r²SCAN+rVV10 predicts that the etch step (*Si)2(*SiH)SiH + HCl(g) → (*Si)(*SiH)SiHCl + *SiH (HCl breaking the Si-Si back bond; biaxially strained by -2%) on Si(100)-(2×1), with one H on each dimer atom (1.14 nm² cell) has a length of the new Si-Cl bond in the product of 2.08 Å and a length of the new Si-H bond in the product of 1.48 Å.